DFT results

We ran DFT-r2SCAN on Sn3Ge2CPb2 (R3m) and found that its formation energy from the elements is 0.47 eV/atom.